Computed values

r2SCAN+rVV10 predicts that Mg single atom + V_Te(top) + V_Te(bottom), same column, in free-standing 1H-MoTe2 monolayer (remark: not checked against measurements; may not be converged; assumes that the spin changes freely; leaving the opening costs more; at its deepest site the atom has taken the place of one Mo, which it pushed off) has a trans-sheet penetration energy barrier measured from the deepest adsorption or binding site of 0.72 eV.